* CaCu$_{2}$Mg$_{4}$ (P4$_{2}$/mnm): DFT-r2SCAN modulus of rigidity 22 GPa, elastic modulus (E) 58 GPa
* Bi2TeS2 (Pnma): DFT-HSE06 calculated band gap 1.54 eV
* GeOSr$_{3}$ (Pnma): HSE06 with spin-orbit coupling where it matters, over all directions electron effective mass m* 0.26 m0
* ScSrTe$_{4}$Y (Pnma): DFT-HSE06 calculated minimum direct band gap 1.23 eV, calculated SOC-corrected band gap 1.02 eV